DFT results

Crystal	Space group	System	Theory	Electron affinity [eV]
Cs2S3	Cmc21, No. 36	(1 0 0) slab, 15.1 Å film	DFT-PBEsol	2.9
ordered AlP0.5As0.25Sb0.25	Cm, No. 8	(0 1 0) slab, 6.1 Å film	DFT-PBE	5.0